First-principles data

We ran r2SCAN on SrZr(PO$_4$)$_2$ (C2/m) and found that its m$_e$*[010] is 1.0 m_0, its effective electron mass at 13° to the c direction is 5.7 m_0 and its electron effective mass at 13° from the normal to the bc plane is 8.9 m_0. When CuCrF$_6$ (copper chromium fluoride) (R$\bar{3}$) is calculated with r2SCAN+U, the m$_e$* (∥ ab) is 14 m_0 and the m$_e$*[001] is 5.6 m_0. When RbKTeO$_3$ (P$\bar{3}$) is calculated with r2SCAN, the m$_e$* (∥ ab) is 1.1 m_0 and the m$_e$*[001] is 2.1 m_0. When NaHIBr (Cm) is calculated with r2SCAN+rVV10, the m$_e$*[001] is 0.15 m_0, the m$_e$*[010] is 2.9 m_0 and the m$_e$* (⊥ bc) is 7.4 m_0. We ran r2SCAN+U+rVV10 on Cs$_2$KMn$_2$Br$_7$ (cesium potassium manganese bromide) (I4/mmm) and found that its m$_e$* (∥ ab) is 0.33 m_0 and its m$_e$*[001] is 1.1 m_0. We ran r2SCAN on Na4Be2SnSi6O18·2H2O (C2/c) and found that its electron effective mass at 16° from the normal to the bc plane is 0.67 m_0 and its electron mass transverse to that direction is 0.58 m_0. We ran r2SCAN+rVV10 on Sr$_2$YPaP$_4$ (strontium yttrium protactinium phosphide) (P2/m) and found that its effective mass of electrons at an angle of 3° to [101] is 0.28 m_0, its m$_e$*[010] is 0.32 m_0 and its effective mass of electrons at an angle of 4° to [10$\bar{1}$] is 1.6 m_0. We ran r2SCAN on copper(II) hexafluorotitanate (P$\bar{1}$) and found that its effective electron mass at 2° to the c direction is 7.8 m_0 and its m$_e$* (3° from [100]) is 25 m_0. When (ClF)(Cl$_2$)$_2$ (Cm) is calculated with r2SCAN+rVV10, the effective mass of electrons at an angle of 21° to [10$\bar{1}$] is 5.4 m_0, the effective mass of electrons in the [101] direction is 9.1 m_0 and the m$_e$*[010] is 11 m_0. When (HBr)(Br$_2$) (P$\bar{1}$) is calculated with r2SCAN+rVV10, the effective mass of electrons at an angle of 2° to [1$\bar{1}$0] is 0.15 m_0, the effective mass of electrons at an angle of 20° to [110] is 7.1 m_0 and the m$_e$* (12° from c*) is 21 m_0. We ran r2SCAN on Li$_4$Am(BO$_3$)$_2$ (P4$_2$/mnm) and found that its m$_e$*[001] is 0.20 m_0. We ran r2SCAN on AgC3O5N5 (P21/c) and found that its m$_e$*[010] is 3.2 m_0. We ran r2SCAN+rVV10 on Na(NH$_3$)I (P2$_1$/m) and found that its effective mass of electrons at an angle of 16° to [101] is 0.33 m_0, its m$_e$*[010] is 0.36 m_0 and its effective mass of electrons at an angle of 10° to [10$\bar{1}$] is 0.38 m_0. We ran r2SCAN+rVV10 on KNi(N$_2$HS$_2$)(CN)$_2$ (P2$_1$/c) and found that its m$_e$* (5° from c*) is 0.68 m_0 and its m$_e$* (5° from [100]) is 8.1 m_0. We ran r2SCAN+rVV10 on ZnIn$_2$Te$_3$S (P1) and found that its effective mass of electrons at an angle of 11° to [1$\bar{1}$$\bar{1}$] is 0.16 m_0, its effective mass of electrons at an angle of 14° to [101] is 0.18 m_0 and its effective mass of electrons at an angle of 15° to [11$\bar{1}$] is 0.33 m_0. We ran r2SCAN on PbAlO(BO3) (Pbcn) and found that its m$_e$*[010] is 0.55 m_0, its m$_e$*[001] is 0.60 m_0 and its conduction-band effective mass along a is 1.2 m_0.